First-principles data

vdW-DF-C09 run on (100) SnPb3Se2Te2 surface (#12), thickness t = 21.6 Å (remark: doubtful: it includes the strain energy of another functional's geometry) finished: surface energy = 0.59 J/m²